PBEsol gives ordered Sn0.5Ge0.5Se (R-3m) (under biaxial strain of +0.5% in the (0001) plane) an elastic strain energy of 0.275 meV per atom and an avg. in-plane stress (+ = tension) of 0.450 GPa. PET-MAD-S 1.6 (machine-learned potential) predicts that NiPdGe2 (Pmc2_1) (under biaxial strain of -3% in the (001) plane) has an elastic strain energy of 12.43 meV per atom and an avg. in-plane stress (+ = tension) of -4.642 GPa.